Calculations on F at a vacancy trap on the N sublattice of titanium tantalum nitride (TiTaN2) in I4_1/amd, #141 with RPBE on rescaled r²SCAN geometries (remark: not checked against measurements; the real crystal is probably full of vacancies, unlike this ideal one) yield a log10 of the vacancy-to-host-atom ratio at which half of the fluorine is trapped at 100 °C of -50.7, a log10 of the vacancy-to-host-atom ratio at which half of the fluorine is trapped at 400 °C of -28.2 and a log10 of the vacancy-to-host-atom ratio at which half of the fluorine is trapped at 800 °C of -17.8.